When a surface O atom (bonded to H and Si, and to Hf of the adsorbate; level with the adsorbate-free surface's top heavy atom) beside the adsorbed product of the step Hf-O-H* + InMe3 → Hf-O-InMe2* + CH4 (earlier: HfCl4 binds at O-H and loses Cl as HCl, then H2O replaces the grafted group's Cl with OH, releasing HCl (three times)) on silanol-terminated SiO2 (α-cristobalite, (101) face) with 4.9 single ≡Si–OH sites per nm² (adsorbed at a surface density of 0.61 × 10¹⁴ per cm²) is calculated with r2SCAN ΔSCF on r2SCAN+rVV10 geometries (remark: its lab check passed, but had no case like this; the product may have lower forms), the O 1s core-electron binding energy (CEBE) from the adsorbate-free substrate's vacuum level on a scale anchored to one measured line is 539.48 eV, the XPS chemical shift of O 1s from the substrate component is 1.51 eV, the initial-state contribution to the O 1s core-level shift relative to the substrate peak is 1.33 eV and the final-state component of the O 1s CLS (referenced to the substrate line) is 0.18 eV.
We ran RPBE//r2SCAN+rVV10 on the reaction 1/2 N2(g) → N(surface) on initially clean Cu(111) after adsorption of 9.1 N atoms per nm² (cell area 0.66 nm²) (remark: r2SCAN+rVV10 missed its lab check; a rebuilt layer, which a real surface needn't reach) and found that its mean energy change of the reaction on going from zero to this coverage is 1.34 eV and its ΔE_r averaged over the coverage interval starting at 6.1 nm⁻² and ending at this coverage is 0.58 eV.
We ran LAK on r2SCAN geometries on an In atom (bonded to 5 O; 3.78 Å from the defect) at interstitial H (charge -1; as a hydroxyl; nearest metals Zn at 2.3 Å, Zn at 2.6 Å, In at 2.9 Å, In at 3.0 Å and In at 3.3 Å) in low-density amorphous InGaZnO4 (5.24 g/cm³) (remark: such values missed their lab check, which had only other elements; a learned potential made the glass; metals trap two of the electrons, and in HSE06 such forms are almost never as stable as charge +1) and found that its C_Q(¹¹⁵In) is -345 MHz.
We ran r2SCAN+rVV10//rev-vdW-DF2 on the reaction Ir(MeCp)(chd)(g) + 9/4 (CH3)3CNH2(g) → Ir(s) + 75/8 C2H4(g) + 9/4 HCN(g) (chd: 1,3-cyclohexadiene) (remark: this method missed its lab check, putting depositions too far uphill) and found that its reaction energy without zero-point or thermal corrections is 10.80 eV, its reaction free energy at 200 °C with each gas at 1 bar is 3.20 eV, its reaction free energy at 300 °C with each gas at 1 bar is 1.80 eV and its reaction free energy at 400 °C with each gas at 1 bar is 0.41 eV.
When the hydrogen–platinum neutral-atom pair in isolation (in the lowest electronic state located) is calculated with scalar-relativistic r2SCAN, the highest occupied molecular orbital energy at a separation of 0.7 Å is -6.44 eV, the highest occupied molecular orbital energy at a separation of 0.8 Å is -6.37 eV, the highest occupied molecular orbital energy at a separation of 0.9 Å is -6.30 eV, the highest occupied molecular orbital energy at a separation of 1 Å is -6.23 eV, the highest occupied molecular orbital energy at a separation of 1.1 Å is -6.16 eV and the highest occupied molecular orbital energy at a separation of 1.2 Å is -6.11 eV.
When the gas-phase reaction Mn(Me-amd)2 → Mn(Me-amd) + Me-amd (Me-amd: N,N'-dimethylacetamidinato) is calculated with a collision-limit estimate on ωB97M(2)//PBE0-D3(BJ) (remark: not checked against measurements), the upper bound on log10(k∞/s⁻¹) at 200 °C is -22.2, the upper bound on log10(k∞/s⁻¹) at 300 °C is -14.8 and the upper bound on log10(k∞/s⁻¹) at 400 °C is -9.7.
We ran r2SCAN+rVV10 on a free-standing (-111) film of 2 cation layers cut from monoclinic (P21/c) HfO2 (with 4 × (O replaced by 2 F) on each face per 44 Å² cell) (remark: not checked against measurements; it may have no barrier to the lower form; only metastable) and found that its (d_1,2 − d_bulk)/d_bulk for cation planes numbered from the surface (mean over both sides of the slab) is 8.5 %.
We ran DFT (PBEsol) on the band of the C-H stretch of CH3 bonded to N (the 2nd highest in wavenumber of 3 such; 3 modes per cell) at the reacting site after the step N-H* + SiMe2(NMe2)2 → N-SiMe(NMe2)2* + CH4 on β-Si3N4(0001) with 6.0 NH2 and 6.0 NH per nm² (1.5 nm² cell) (remark: not checked against measurements; the product may have lower forms; rough, from few k-points) and found that its IR band intensity per simulation cell (sum over both field directions parallel to the surface) is 250 km/mol.
When the reaction [C4H9N]H* + HfCp(NMe2)3 → [C4H9N]Hf(C5H5)(NMe2)2* + HNMe2 (HfCp(NMe2)3 = (cyclopentadienyl)tris(dimethylamido)hafnium) at a full inhibitor layer of butylamine (bound by BuNH2 → C4H10N* + ½ H2; 6.1 per nm²) on bare W(110) (1.48 nm² cell, gas at 10 Pa) is calculated with transition-state theory on rev-vdW-DF2//r2SCAN+rVV10 (remark: not checked against measurements; from a constrained structure, not a true saddle; the final products' energy is unknown; with estimated vibrations), the log10 of the net rate per site in s⁻¹ at 150 °C, for this reaction in the absence of competing ones is -152.0, the log10 of the net rate per site in s⁻¹ at 250 °C, for this reaction in the absence of competing ones is -124.3 and the log10 of the net rate per site in s⁻¹ at 350 °C, for this reaction in the absence of competing ones is -105.4.
We ran B2GP-PLYP-D3(BJ)//ωB97X-D3(BJ) on gaseous BClI2 (name: chlorodiiodoborane) (remark: not checked against measurements) and found that its adiabatic ionization energy (rearranged cation) is 9.28 eV, its vertical electron affinity (VEA) is 0.55 eV, its AEA is 1.03 eV and its vertical electron detachment energy of the anion is 1.89 eV.
When LiMgPdSn in F-43m (r2SCAN structure) is calculated with r2SCAN meta-GGA, the ⟨v_F⟩ is 10.5 ×10⁵ m/s.
When CH3C(CH2)N(ads) on Mo(111) is calculated with rev-vdW-DF2, the net atoms-in-molecules (AIM) charge of the adsorbate is -1.46 e, the work function shift on adsorption at 1 adsorbate per 1.2 nm² is -0.29 eV and the maximum harmonic vibrational wavenumber of the adsorbate is 3007 cm^-1.
When the gas-phase reaction GaF3(py) → GaF3 + pyridine (py: pyridine) is calculated with PBE0-D3(BJ), the initial-state Ga-N bond length for the ligand that is lost is 2.012 Å, the total Wiberg-Mayer bond order to the leaving ligand is 0.46, the relaxed force constant of the bond that breaks is 155 N/m, the Bader charge of the leaving ligand in the reactant is 0.18 e and the D_e (frozen fragment geometries) is 209 kJ/mol.
We ran HSE06-D3(BJ)//r2SCAN+rVV10 on the etch step (*Si)SiCl3 + Cl(g) → *Si• + SiCl4(g) (Cl• breaking the last Si-Si back bond; once the site has reacted with 2 Cl2; Ge in place of one of the site's Si neighbours) on mono-Cl-terminated Si(100)-(2×1) (one Cl bonded to each dimer atom) (cell area 1.18 nm²) (remark: this method missed its lab check on barriers; a lower path may exist; includes the strain of a crowded layer; semilocal DFT tends to lower or remove radicals' barriers) and found that its activation energy from the adsorbed state is 0.62 eV and its E_TS − E_products(ads) is 4.93 eV.
When the EI fragmentation pathway RhBr + e⁻ → Rh⁺ + Br + 2e⁻ (gas phase) is calculated with B2GP-PLYP-D3(BJ)//ωB97X-D3(BJ) (remark: not checked against measurements; includes a large, rough spin-orbit shift; an atom's spin-orbit lowering may be too small), the thermodynamic threshold energy at 0 K is 10.46 eV.
When the aqueous cleavage of the Ga-P bond of Ga(OH)2(H2O)-PH2 (a cluster model of GaP) by acid hydrolysis with H3O⁺ (no further explicit waters, etchant at 1 mol/L, hydrolysis) is calculated with r2SCAN-D4/SMD//B3LYP-D4 (remark: this method missed its lab check; includes the metal's uptake of water; the metal may hold too few waters; with so few waters the separated reactants lie too high, so the etchant seems too reactive), the G(reactant complex) − G(separated reactants) at 25 °C is -63.6 kJ/mol, the Gibbs energy of the first transition state relative to the separated reactants (2 H transfers, 25 °C) is 1.6 kJ/mol, the free energy of the intermediate with respect to the isolated reactants at 25 °C (bond unbroken, no new group on the metal center except water) is -53.3 kJ/mol, the Gibbs free energy of TS2 (Ga–P bond cleavage) relative to the separated reactants at 25 °C is -39.9 kJ/mol and the product-complex free energy at 25 °C, referenced to the free reactants is -46.0 kJ/mol.